Calculated properties

* a shorted capacitor of polar (Pca21) Hf0.5Zr0.5O2 (111) between Ru(0001) electrodes, 6 cation planes thick, ordered alloy, at +2% biaxial strain, hcp Ru strained to fit the film, abrupt single-domain model, polarization counted from cubic fluorite, at the interface that the polarization points toward: r²SCAN+rVV10 (remark: not checked against measurements) areal number density of film Hf to electrode Ru contacts 12.7 per nm², shortest contact distance between film Hf and electrode Ru atoms 3.00 Å, mean contact distance d(Hf_film–Ru_electrode) 3.29 Å